Calculated properties

Crystal	Space group	Case	Functional	Remark	Work function [eV]	experiment
Mg3Au	P63/mmc	(0001) surface, 12.8 Å film	DFT-PBE	-	3.32	-
NiCu2Al3	-	(10-10) film, about 7 Å thick ({211} on the underlying cubic axes), with Sn for the outermost Al	DFT-PBEsol	-	4.41	-
SnGeBi4Se8	Cm	sheet, 2 layers	PBE+D3(BJ)	doubtful	5.58	-
Bi₂Sb₄Te₉	-	neutral Sb_Te (site 3 of 9) in a sheet, 30-atom cell	PBE+D3(BJ)	-	5.01	-
2H-NbS₂	-	two-dimensional crystal, 2 layers	DFT-r2SCAN	-	6.22	-
(110)-oriented B2 CoFe surface	Pm3̄m	12.1 Å film	DFT-PBE	-	4.83	-
VS2	P-3m1	sheet, 1 layer	PBE+D3(BJ)	-	5.42	-
(100)-oriented InAg₂N₂I surface	I4̄m2	8.5 Å film	DFT-PBEsol	-	5.07	-
(100)-oriented HfSiS surface	P4/nmm	3.5 Å film	RPBE	-	4.43	-
TaTiAl₈ intermetallic	P2/m	(110) slab, 5.1 Å film	DFT-PBE	-	4.27	-
TiSi (titanium silicide)	Cmmm	(010) slab, 6.3 Å film	DFT-r2SCAN	-	3.55	-
CoNiGeSi	P21	(001) surface, 9.2 Å film	DFT (LDA)	-	4.62	-
PtPdSTe	R3m	two-dimensional crystal, 1 layer	DFT (LDA)	doubtful	5.82	-
WMoGe2Si2	C2/m	(110) surface, 12.0 Å film	DFT-PBEsol	-	4.98	-
SnHfGe2	R3m	(11-20) surface, 6.5 Å film	DFT (LDA)	doubtful: the cells may differ in a second way, such as a distortion that only some of them made, so their differences needn't come from the stated change	4.50	-
HfWTe₈ (hafnium tungsten telluride)	P422	(100) slab, 6.5 Å film	DFT-PBE	-	4.55	-
(101̄0)-oriented GeTe surface	P6₃/mmc	11.0 Å film	DFT-PBE	-	4.39	GeTe (R3m): work function = 4.8 eV (2e+20 carriers per cm³, p-type, from Al-Al2O3-GeTe junction, tunnelling)
Ta2NbC3	Immm	(001) surface, 19.0 Å film	DFT-PBE	-	4.16	-
PdNiSi₂ (palladium nickel silicide)	P2₁/m	(001) slab, 5.8 Å film	DFT-r2SCAN	-	4.64	-
(101̄0)-oriented NiAs-type BiNi surface	-	7.1 Å film	DFT (LDA)	-	4.55	-
CuAl₃ intermetallic	P3̄m1	(101̄0) slab, 4.8 Å film	PBE+D3(BJ)	-	4.50	-
LaNi₂Si (lanthanum nickel silicide)	R3̄m	(112̄0) slab, 4.0 Å film	DFT-PBEsol	-	3.78	-
(010)-oriented MnP-type NiGe surface	-	5.1 Å film	optB88-vdW	-	4.48	-
Cu	-	thin film exposing the (111) face, about 8 Å thick, with Al for the outermost Cu	DFT-PBE	-	3.99	-
(001)-oriented NaCl-type BiSc surface	-	18.0 Å film	DFT-PBE	-	4.14	-
(101̄0)-oriented hexagonal PbPt surface	-	11.4 Å film	DFT-PBE	-	3.97	-
(0001)-oriented trigonal Te surface	P3₂21	4.0 Å film	DFT (LDA)	-	4.30	Te (P3121): work function = 4.73 eV (approximate, photoelectric threshold)
FeNiB2	Pmn21	(010) surface, 5.2 Å film	DFT (LDA)	-	4.72	-
RhAl3	Pm-3m	(111) surface, 6.7 Å film	DFT-PBEsol	-	4.46	-
YScN₂ (yttrium scandium nitride)	-	thin film exposing the (100) face, about 8 Å thick ({110} on the underlying cubic axes), with La for the outermost Y	DFT-PBE	-	2.48	-
Mo₄GaS₈ (molybdenum gallium sulfide)	F4̄3m	(001) slab, 14.7 Å film	DFT-r2SCAN	doubtful	5.19	-
IrCoSi2	P21	(001) surface, 18.5 Å film	AM05	-	4.61	-